compound & space group & case & functional & remark & result \\
\hline
N vacancy near the interface of Si$_{3}$N$_{4}$ on polar Al$_{0.25}$Ga$_{0.75}$N surfaces & - & 0.8 Å into Al$_{0.25}$Ga$_{0.75}$N from interface 2, N-face Al$_{0.25}$Ga$_{0.75}$N (000-1) / Si$_{3}$N$_{4}$, mixed 3 Ga, 1 Si coordination & r2SCAN & one site in one model; a metastable level in HSE06; the same calculation in HSE06 missed its lab check & transition level above valence band of Al0.25Ga0.75N (+3/+2) 0.39 eV \\
OH on rutile SnO$_{2}$(110) with a fluorinated surface of 4.7 terminal and 4.7 bridging F per nm² & - & molecularly adsorbed at 0.78 per nm² & HSE06-D3//r2SCAN+rVV10 & not checked against measurements; depends on the slab's thickness & adsorption energy (negative if bound) -0.42 eV \\
TiN (100), bare & - & reaction Ru(EtCp)2 → C14H17Ru* + H* (by C-H scission, on the surface's metal atoms; Ru(EtCp)2 = bis(ethylcyclopentadienyl)ruthenium) at a full inhibitor layer of trimethoxy(propyl)silane (bound by Si(nPr)(OMe)3 → SiC5H13O2* + CH3O*; 1.7 per nm²), 1.78 nm² supercell & r2SCAN+rVV10 & not checked against measurements; from a constrained structure, not a true saddle; other bonds change too & transition-state energy (relative to the separated reactants) 1.47 eV; shift of the transition-state energy by the inhibitor (inhibited less uninhibited surface, each at its best site) 1.14 eV \\
c-[C(CH(CH$_{3}$)$_{2}$)CH(O)CHC(CH$_{3}$)CHCH]* + O* → c-[C(CH(CH$_{3}$)$_{2}$)CH(O)CHC(CH$_{2}$)CHCH]* + OH* on Ru(0001) & - & - & optB88-vdW//rev-vdW-DF2 & not checked against measurements & reaction energy (each species adsorbed separately) 0.12 eV \\
rutile germanium dioxide & P4$_{2}$/mnm & substitutional Hf on the Ge site (Hf$_{Ge}$), direction-averaged value for charge-neutral defects & r2SCAN + T-matrix and Boltzmann transport & this method missed its lab check & lattice thermal conductivity at 300 K (1e17 defects/cm³) 53.5 W/(m K); lattice thermal conductivity at 300 K (1e18 defects/cm³) 53.1 W/(m K); lattice thermal conductivity at 300 K (1e19 defects/cm³) 50.3 W/(m K); lattice thermal conductivity at 300 K (1e20 defects/cm³) 37.6 W/(m K); lattice thermal conductivity at 300 K (1e21 defects/cm³) 17.2 W/(m K) \\
O vacancy near the interface of Hf$_{0.5}$Zr$_{0.5}$O$_{2}$/SiO$_{2}$ on the (001) surface of Si & - & 0.1 Å into the amorphous Hf0.5Zr0.5O2 from interface 2, the first interface of SiO2 with Hf0.5Zr0.5O2, total charge 0, reaction: the O vacancy + H2 → 2 H on its cations & HSE06 & one path at one site in one model; an end point may not be fully relaxed; not checked against measurements & energy of the initial state relative to the neutral site alone and H2 in the gas 1.19 eV; energy of the transition state relative to the neutral site alone and H2 in the gas 1.40 eV; energy of the final state relative to the neutral site alone and H2 in the gas -0.59 eV \\
SiH$_{2}$Cl$_{2}$ on β-Ga$_{2}$O$_{3}$(010) with a fluorinated surface of 2.9 terminal and 8.7 bridging F per nm² & - & molecularly adsorbed at 0.73 per nm² & RPBE-D3//r2SCAN+rVV10 & not checked against measurements; the surface is metastable, as it has a lower form; at best metastable, as a reacted form is lower in r2SCAN+rVV10 & adsorption energy (negative if bound) -0.29 eV \\
the aqueous cleavage of the Si-O bond of Si(OSiH3)F2-OSiH3 (a cluster model of SiO2) by NH2O⁻ & - & 3 further explicit waters, etchant at 1 mol/L, associative path & PBE0-D3(BJ)/SMD//B3LYP-D4 & this method missed its lab check & Gibbs energy of the reactant complex relative to the separated reactants (25 °C) 30.4 kJ/mol; Gibbs energy of the first transition state relative to the separated reactants (Si-O forms and H transfer, 25 °C) 33.7 kJ/mol; Gibbs energy of the first intermediate relative to the separated reactants (adduct, 25 °C) -52.3 kJ/mol; Gibbs energy of the second transition state relative to the separated reactants (Si-O forms, 25 °C) -5.9 kJ/mol; Gibbs energy of the second intermediate relative to the separated reactants (adduct, 25 °C) -27.7 kJ/mol; Gibbs energy of the third transition state relative to the separated reactants (Si-O breaks, 25 °C) 14.0 kJ/mol \\
TiSi (titanium monosilicide) & Pnma & slip by [010] on (101), slip between neighbouring atomic layers 1.02 Å apart, cell setting with b < c < a & LDA on r2SCAN geometries & not checked against measurements & unstable stacking fault energy (also relaxed sideways) 2079 mJ/m² \\
amorphous In-Zn oxide (In:Zn = 5:1) & - & Zn atom (bonded to 4 O at 1.89 to 2.01 Å), defect-free, quenched sample 2 & r2SCAN with semicore states & such values missed their lab check; a learned potential made the glass & quadrupole coupling C_Q of ⁶⁷Zn -14.8 MHz \\
otherwise hydrogen-covered InN(0001) surface & - & reaction NH2* + H* → NH* + H2(g) (elimination from an adsorbed fragment; the group's H leaves with the other site's H) at two neighbouring top atoms (In-NH2 and In-H), H adatoms at 0.75 per surface atom, 1.30 nm² cell & r2SCAN+rVV10 & the surface rearranged as it relaxed & H-H distance at the transition state (a bond that the reaction forms) 0.83 Å; N-H distance at the transition state (a bond that the reaction breaks) 1.79 Å; In-H distance at the transition state (a bond that the reaction breaks) 2.15 Å; lower bound on the transition state's imaginary frequency 541 cm-1 \\
a-In–Ga–Zn–O with cation ratio In:Ga:Zn = 10:1:1 & - & O atom (bonded to 2 In and 1 Ga at 1.87 to 2.19 Å), pristine, quenched model 3 & HSE06 on r2SCAN geometries & such values missed their lab check; a learned potential made the glass & quadrupole coupling C_Q of ¹⁷O 3.25 MHz \\